Computed values

Formula  Space group  System  Theory  Remark  Result  observed
tetragonal TaMo₇ intermetallic  P4/mmm  -  GGA-PBEsol  -  density of states within about 0.2 eV of the Fermi level 0.531 states/eV per atom  -
ZrSeHBr  R3m  -  rev-vdW-DF2  -  elastic constant C33 42.15 GPa; elastic constant C44 9.62 GPa; Poisson's ratio (Hill average) 0.245; hole mass (harmonic mean over directions) 0.735 m_e  -
tetragonal Mn₂Pd₃ intermetallic  I4/mmm  parallel spin configuration  WC  -  density of states within about 0.4 eV of the Fermi level 0.588 states/eV per atom; spin polarisation near the Fermi level -7.20 %; largest spin moment on one atom 3.829 μB  Mn0.80Pd1.20 (alloy, CuAuI type, P4/mmm): ordered moment = 4.2 μB (for Mn, 298 K, neutron diffraction)
rhombohedral indium iridium oxide In₃IrO₆  R-3  -  evGW0@r²SCAN  -  computed smallest direct gap 1.287 eV  -
rhombohedral barium gold antimonide BaAu₄Sb₂  R-3m  at the lattice parameters of SrAu₄Sb₂  GGA-PBEsol  -  density of states within about 0.2 eV of the Fermi level 0.274 states/eV per atom  -
tetragonal strontium scandium oxide Sr₃Sc₂O₇  I4/mmm  -  MACE-MPA-0 (machine-learned potential)  without LO-TO splitting  top optical phonon 539 cm⁻¹  -
NaCu2VS4  P-42m  -  DFT-LDA  doubtful  hole mass (harmonic mean over directions) 0.805 m_e  -
tetragonal Cd₂SeTe  P4/nmm  [100] axis strained uniaxially by +3%  HSE06 hybrid DFT  -  density of states within about 0.2 eV of the Fermi level 0.110 states/eV per atom  -